| formula | symmetry | theory | computed electronic band gap [eV] |
|---|---|---|---|
| Sr4Ca2Pb2Mg3NiW4O24 | P-1, #2 | DFT-HSE06 | 3.83 |
| Na2Mo3Se4 | P-1, #2 | r2SCANh | 1.81 |